Task: estimate the DFT (PBEsol) result for orthorhombic Hf3NbN4 (Pmmm, orthorhombic).
Answer: bulk modulus K 292 GPa